{"compound": "α-cristobalite SiO₂(101) surface with 4.9 single silanol groups/nm²", "system": "reaction O-SiCl3* + H2 → O-SiHCl2* + HCl (co-reactant's ligand exchange; following O-H* + SiCl4 → O-SiCl3* + HCl; the grafted Si is bonded to one O of the surface), 1.63 nm² cell", "method": "HSE06-D3(BJ)//r²SCAN+rVV10", "slab ε_LUMO referenced to the vacuum level (after the step, any evolved gas removed) [eV]": -1.29}
{"compound": "(111) surface of germanium with every outermost atom terminated by a single hydrogen atom", "system": "etch step (*Ge)3GeH + NF2(g) → (*Ge)3Ge• + NHF2(g) (NF2• taking H), 1.25 nm² cell", "method": "r²SCAN+rVV10", "remark": "its k-points omit Γ, so the gap may be too wide", "position of the slab's lowest empty electronic level after the step and loss of any gaseous product (vacuum level set to zero) [eV]": -4.15}
{"compound": "monoclinic ZrO₂(001) bearing 7.5 bridging OH per nm² (hydroxylated)", "system": "reaction O-H* + WF6 → O-WF5* + HF (first ligand exchange), 1.07 nm² cell", "method": "HSE06-D3(BJ)//r²SCAN+rVV10", "slab ε_LUMO referenced to the vacuum level (after the step, any evolved gas removed) [eV]": -4.24}
{"compound": "otherwise clean GaP(110) surface", "system": "reaction CH3* + H* → CH4(g) (recombinative desorption) at two top atoms that face each other across a trough (Ga-CH3 and P-H), 1.25 nm² cell", "method": "r²SCAN+rVV10", "remark": "its k-points omit Γ, so the gap may be too wide", "slab ε_LUMO referenced to the vacuum level (after the step, any evolved gas removed) [eV]": -3.92}
{"compound": "Si(100)-(2×1) with a monolayer of hydrogen (one H on every dimerized Si)", "system": "reaction Si-H* + BMe3 → Si-BMe2* + CH4 (ligand exchange on a hydrogen-ended surface), 1.18 nm² cell", "method": "HSE06-D3(BJ)//r²SCAN+rVV10", "remark": "its k-points omit Γ, so the gap may be too wide", "slab ε_LUMO referenced to the vacuum level (after the step, any evolved gas removed) [eV]": -3.13}
{"compound": "bixbyite Y₂O₃(111) fluorinated to 9.3 F nm⁻²", "system": "etch step *YF3 + *O + HF(g) + H2O(g) → *YF3-F + *O-H + H2O(g) (HF splitting its H-F bond over YF3 and O, with H2O as the proton's relay), 1.94 nm² cell", "method": "r²SCAN+rVV10", "remark": "one edge is a state of the slab's back; the surface has many forms, and lower ones may exist", "position of the slab's lowest empty electronic level after the step and loss of any gaseous product (vacuum level set to zero) [eV]": -2.57}
{"compound": "(0001)-oriented β-Si₃N₄ capped with F and NH at respective areal densities of 6.0 and 6.0 per nm²", "system": "etch step (*N)SiF3 + H(g) → *N• + SiHF3(g) (H• breaking the last Si-N back bond, from the Si side; once the site has reacted with 2 HF), 1.50 nm² cell", "method": "HSE06-D3(BJ)//r²SCAN+rVV10", "remark": "one edge is a state of the slab's back", "position of the slab's lowest empty electronic level after the step and loss of any gaseous product (vacuum level set to zero) [eV]": -4.76}